Computed values

We ran AM05 on the manganese titanium selenide MnTi₂Se₄ in C2/m, monoclinic (spin spiral with a rotation angle of 120°) and found that its maximum local spin moment is 3.562 μB and its relative total energy (ferromagnetic start = 0) is 27.15 meV per Mn atom.

We ran vdW-DF2 on CGd₂N₂O₂ in P3̄m1, trigonal (under biaxial strain of +1.6% in the (0001) plane) and found that its maximum local spin moment is 6.754 μB.